{"formula": "CuAl3", "sg": "P4/mmm", "xc": "r²SCAN", "remark": "without LO-TO splitting", "highest zone-center phonon [cm⁻¹]": 299}
{"formula": "Al3BSb2As2", "sg": "Pmm2", "xc": "MACE-MPA-0 (machine-learned potential)", "remark": "without LO-TO splitting", "highest zone-center phonon [cm⁻¹]": 418}
{"formula": "In8Te2Se5S", "sg": "P3m1", "xc": "PET-MAD-S 1.6+D3(BJ) (machine-learned potential)", "remark": "without LO-TO splitting", "highest zone-center phonon [cm⁻¹]": 256}
{"formula": "ScGe2SbSe5", "sg": "P3m1", "xc": "DFT-LDA", "remark": "without LO-TO splitting", "highest zone-center phonon [cm⁻¹]": 271}